DFT results

1. carbon in the core of the Σ = 19 (116)[1-10] symmetric tilt CSL boundary in bcc tungsten, interstitial solute, areal density 1.62 nm⁻²: PBEsol with spin–orbit coupling + Landauer transport (remark: the same calculation in r2SCAN missed its lab check on pure metals' clean boundaries; the functionals differ widely on the added resistance; may not be converged) excess specific resistance relative to the clean boundary -0.050 fΩ m², specific resistance 1.37 fΩ m², 1 − T̄ (T̄ = mean electron transmission probability) 52.7 %, Landauer G/A 0.3844 ×10¹⁵ S/m²
2. F at the Σ7 (0001) twist grain boundary in hcp Ru, substituting for Ru, 2.26 solute atoms per nm²: r2SCAN + Landauer transport (remark: this method missed its lab check on pure metals' clean boundaries; the solute changed the boundary's structure; may not be converged) excess specific resistance relative to the clean boundary 0.059 fΩ m², specific resistance 0.686 fΩ m², 1 − T̄ (T̄ = mean electron transmission probability) 53.6 %, Landauer G/A 0.7817 ×10¹⁵ S/m²
3. tungsten at the (001) twist boundary (Σ5) of fcc rhodium, sitting substitutionally on Rh positions, solute excess counted as 2.77 solute atoms per nm²: LAK + Landauer transport (remark: the same calculation in r2SCAN missed its lab check on pure metals' clean boundaries; the solute changed the boundary's structure; may not be converged) excess specific resistance relative to the clean boundary 0.099 fΩ m², specific resistance 0.474 fΩ m², 1 − T̄ (T̄ = mean electron transmission probability) 53.2 %, Landauer G/A 1.122 ×10¹⁵ S/m²
4. Co_Si at the Σ9 (221)[1-10] STGB in fluorite-type CoSi2, 0.79 at/nm² of solute: LDA + Landauer transport (remark: the same calculation in r2SCAN missed its lab check on pure metals' clean boundaries; a lower, rearranged form isn't counted; what a magnetic solute adds depends strongly on the functional; the functionals differ on the solute's moment; may not be converged; its magnetic state is unsure) excess specific resistance relative to the clean boundary 0.87 fΩ m², specific resistance 2.74 fΩ m², 1 − T̄ (T̄ = mean electron transmission probability) 69.3 %, Landauer G/A 0.2526 ×10¹⁵ S/m²
5. Co-decorated Σ9 [1-10] (221) symmetrical tilt GB in CsCl-type NiAl (Co on Al sites), 4.06 at/nm² of solute: LDA + Landauer transport (remark: the same calculation in r2SCAN missed its lab check on pure metals' clean boundaries; a lower structure may exist; the functionals differ widely on the added resistance; what a magnetic solute adds depends strongly on the functional; may not be converged) excess specific resistance relative to the clean boundary 0.050 fΩ m², specific resistance 1.09 fΩ m², 1 − T̄ (T̄ = mean electron transmission probability) 53.8 %, Landauer G/A 0.4927 ×10¹⁵ S/m²
6. W at the symmetric Σ9 (221)[1-10] tilt GB in Ir (fcc), sitting substitutionally on Ir positions, solute excess counted as 4.51 solute atoms per nm²: PBEsol + Landauer transport (remark: the same calculation in r2SCAN missed its lab check on pure metals' clean boundaries; may not be converged) excess specific resistance relative to the clean boundary 0.244 fΩ m², specific resistance 0.854 fΩ m², 1 − T̄ (T̄ = mean electron transmission probability) 62.8 %, Landauer G/A 0.7354 ×10¹⁵ S/m²
7. L1₂ Al3Sc Σ11 (113)[1-10] symmetric tilt grain boundary with Ru replacing Al, 0.9 at/nm² of solute: PBEsol + Landauer transport (remark: the same calculation in r2SCAN missed its lab check on pure metals' clean boundaries; the solute hardly binds there; the solute's site lies off the boundary plane; may not be converged) excess specific resistance relative to the clean boundary 0 fΩ m², specific resistance 1.71 fΩ m², 1 − T̄ (T̄ = mean electron transmission probability) 49.6 %, Landauer G/A 0.2896 ×10¹⁵ S/m²
8. Mg substituting for Cu at the Σ5 (310)[001] symmetric tilt grain boundary in θ-CuAl2, 2.2 at/nm² of solute: LAK + Landauer transport (remark: the same calculation in r2SCAN missed its lab check on pure metals' clean boundaries; may include another fault beside the boundary; may not be converged) excess specific resistance relative to the clean boundary 0.089 fΩ m², specific resistance 0.613 fΩ m², 1 − T̄ (T̄ = mean electron transmission probability) 35.8 %, Landauer G/A 0.5832 ×10¹⁵ S/m²
9. Mo impurity at the Σ27 (115)/[1-10] symmetric tilt grain boundary in fcc Cu, sitting substitutionally on Cu positions, solute excess counted as 1.0 solute atoms per nm²: LDA + Landauer transport (remark: the same calculation in r2SCAN missed its lab check on pure metals' clean boundaries; may depend on the cell's size; what a magnetic solute adds depends strongly on the functional; the functionals differ on the solute's moment; may not be converged; the boundary changed form in its last relaxation; its magnetic state is unsure) excess specific resistance relative to the clean boundary 0.301 fΩ m², specific resistance 0.419 fΩ m², 1 − T̄ (T̄ = mean electron transmission probability) 32.2 %, Landauer G/A 0.7681 ×10¹⁵ S/m²
10. phosphorus at the Σ11 [1-10](113) symmetrical tilt grain boundary in body-centered cubic molybdenum, sitting substitutionally on Mo positions, solute excess counted as 3.04 solute atoms per nm²: LAK + Landauer transport (remark: the same calculation in r2SCAN missed its lab check on pure metals' clean boundaries; may not be converged) excess specific resistance relative to the clean boundary 0.288 fΩ m², specific resistance 1.20 fΩ m², 1 − T̄ (T̄ = mean electron transmission probability) 58.5 %, Landauer G/A 0.4882 ×10¹⁵ S/m²
11. Ta-for-Ti substitution at the (131) twin boundary of C54-TiSi2, 2.74 solute atoms per nm², with a the shortest axis and c the longest: PBEsol + Landauer transport (remark: the same calculation in r2SCAN missed its lab check on pure metals' clean boundaries; the solute hardly binds there; the solute's site lies off the boundary plane; may not be converged) excess specific resistance relative to the clean boundary 0.1 fΩ m², specific resistance 2.02 fΩ m², 1 − T̄ (T̄ = mean electron transmission probability) 55.7 %, Landauer G/A 0.2757 ×10¹⁵ S/m²
12. Ni-decorated Σ9 [1-10] (221) symmetrical tilt GB in CsCl-type RuAl (Ni on Ru sites), 1.25 at/nm² of solute: r2SCAN + Landauer transport (remark: this method missed its lab check on pure metals' clean boundaries; the solute hardly binds there; the solute's site lies off the boundary plane; may not be converged) excess specific resistance relative to the clean boundary 0.112 fΩ m², specific resistance 0.962 fΩ m², 1 − T̄ (T̄ = mean electron transmission probability) 57.0 %, Landauer G/A 0.5927 ×10¹⁵ S/m²